Formula; Symmetry; Case; Theory; Remark; Result
diamond cubic Si; -; Al_Si-In_Si, charge -1, spin 1/2, about C3v symmetry, nucleus: Si with 4 Si at 2.35 to 2.36 Å, 5.81 Å from the atom with the most spin, mean of 3 alike; DD-PBE0 on HSE06 geometries; -; atomic spin population (Voronoi partitioning) 0.013 electrons
(31-40)-plane 180° domain wall of wz-MgSe; -; IDB*-type boundary kinked every 3½ cells, advancing by displacement of its kinks, biaxially strained by +3% in the plane normal to the polar axis; LDA on r2SCAN+rVV10 geometries; not checked against measurements; "domain wall energy 65.8 mJ/m²; E_a for one-step motion of the whole domain wall, per unit area 28.7 mJ/m²"
amorphous multicomponent oxide with In, Ga and Zn cations in a mole ratio of 10:1:1; -; O atom (bonded to 3 In at 2.00 to 2.15 Å), melt-quench model no. 1, without defects; LAK on r2SCAN geometries; "such values missed their lab check; a learned potential made the glass"; nuclear quadrupole coupling constant C_Q of ¹⁷O 4.50 MHz
rhombohedral Bi3Se4; R-3m; r²SCAN geometry; PBEsol; without dispersion, so weakly bound layers or chains may lie too far apart; "areal ballistic conductance for transport normal to the (0001) plane 0.111 ×10¹⁵ S/m²; areal ballistic conductance for transport normal to the (10-10) plane 0.264 ×10¹⁵ S/m²; areal ballistic conductance for transport normal to the (11-20) plane 0.275 ×10¹⁵ S/m²; areal ballistic conductance for transport normal to the (10-11) plane 0.262 ×10¹⁵ S/m²"
H3PO4-assisted hydrolysis of the Si–N bond in SiH(NH2)2-NHSiH3 (a cluster model of H-rich nitride or polysilazane) in aqueous solution; -; 3 additional explicit water molecules, 1 M etchant, associative mechanism; ωB97M-V/C-PCM//B3LYP-D4; this method missed its lab check; Gibbs energy ΔG of the post-reactive complex relative to the reactants at infinite separation (25 °C) -84.7 kJ mol⁻¹
cubic CaH3Ni; Pm-3m; r²SCAN geometry; r2SCAN + Boltzmann transport with a constant mean free path; this method missed its lab check; "n_H(295 K) from the magnitude of the mean Hall coefficient 3.96 ×10²² cm⁻³; Hall mobility per nm of mean free path at 295 K 1.18 cm²/Vs"
gaseous CrOF4; -; name: tetrafluorooxochromium; r2SCAN-D4//ωB97X-D3(BJ); "not checked against measurements; the double hybrid and the other functionals disagree"; "vertical ionization potential 13.58 eV; adiabatic ionization energy (AIE) including structural rearrangement of the cation 13.15 eV"
Si2N2O; Cmc21; F on O's site, charge -1, C1 symmetry, atom: the defect's F, with 1 Si as neighbours; RPBE at r2SCAN's lattice; -; highest local vibrational mode (LVM) frequency with only this atom allowed to move 439 1/cm
m-HfO2; -; C_O-Si_Hf, lowest-energy structure taken separately for each charge; DD-r2SCAN; not checked against measurements; "triple donor level (+3/+2) above E_v 3.15 eV; ∂(ε(+3/+2) − E_VBM)/∂P -13 meV/GPa; d[E_C − ε(+3/+2)]/dP 21 meV/GPa"
reaction of [Ru(H2O)6]²⁺ with C2H4NO2⁻ in water to give [Ru(C2H4NO2)(H2O)4]⁺ and 2 H2O; -; ligand, in any protonation state: glycinate; r2SCAN-D4/SMD//B3LYP-D4 with 12 explicit outer waters; "the same calculation in ωB97M-V/SMD missed its lab check; the method's mean absolute error on like measurements is 1.9 log units; a structure keeps a stray imaginary mode"; log₁₀ K_bind (25 °C) 11.9
single Pt atom adsorbed on Rh(100); -; -; r2SCAN+rVV10; the program warned about an electronic state; "nearest Rh neighbor distance in the transition-state geometry of the most favorable hop 2.42 Å; adatom height at the transition state of the easiest hop, relative to the clean surface's outermost atom 1.93 Å; net atomic charge from Bader analysis at the saddle of the easiest hop -0.28 e; magnitude of the adatom's Hirshfeld magnetic moment (spin only) at the easiest hop's transition state 0.00 μ_B"
Ga-N bond breaking by acid hydrolysis (H3O⁺, aqueous) in the GaCl2(H2O)-NH2 cluster model of GaN; -; microsolvated by 3 additional H2O, c(etchant) = 1 mol/L, bond hydrolysis; ωB97M-V/SMD//B3LYP-D4; "this method missed its lab check; includes the metal's uptake of water; the metal may hold too few waters"; "free energy of the pre-reaction complex with respect to the isolated reactants at 25 °C 14.6 kJ mol⁻¹; Gibbs energy of the transition state relative to the separated reactants (Ga-N breaks and H transfer, 25 °C) 57.4 kJ/mol; Gibbs energy ΔG of the post-reactive complex relative to the reactants at infinite separation (25 °C) 1.8 kJ mol⁻¹"
Zr(Hf) substitutional point defect at the 180° domain wall with (100) wall plane in FE orthorhombic Pca2_1 HfO2; -; tetragonal order retained and polar layers in registry across the DW, defect charge 0, site (0, 0, 0) of the nonpolar reference cell, 1 defect/51 Å² of DW; r2SCAN on r2SCAN+rVV10 geometries; not checked against measurements; abs(ΔE) between the two domains 0.001 eV
isolated neutral Rb–Pd diatomic system; -; b = 0 trajectory on the lowest electronic state found, as a function of relative translational energy; scalar-relativistic r2SCAN; not checked against measurements; "r_min(E = 1 eV) 1.921 Å; r_min(E = 3 eV) 1.808 Å; r_min(E = 10 eV) 1.616 Å; r_min(E = 30 eV) 1.397 Å; r_min(E = 100 eV) 1.136 Å; r_min(E = 300 eV) 0.908 Å"
amorphous In-Ga-Zn oxide (In:Ga:Zn = 1:2:1); -; "O atom (bonded to 2 In and 1 Ga; 2.89 Å from the defect) at interstitial H (charge +1; as a hydroxyl; nearest metals In at 2.5 Å, Ga at 2.5 Å, In at 2.6 Å, Ga at 3.0 Å and Ga at 3.0 Å)"; HSE06 on r2SCAN geometries; "such values missed their lab check; a learned potential made the glass; includes a lasting rearrangement of the glass"; nuclear quadrupole coupling constant C_Q of ¹⁷O 5.48 MHz
an As dangling bond (backed by one Al, one Ga and one In) with added F near the interface of Al2O3 on As-terminated In0.5Ga0.5As(001); -; 1.1 Å into the In0.5Ga0.5As from interface 1, the upper As-terminated (001) face of In0.5Ga0.5As against Al2O3; r2SCAN; "one site in one model; shallow levels aren't counted; a lower structure may be missing; the passivant doesn't stay bonded at the defect; the defect moves or rebonds away from this site"; equilibrium defect charge state across the full band gap of In0.5Ga0.5As 0.00 e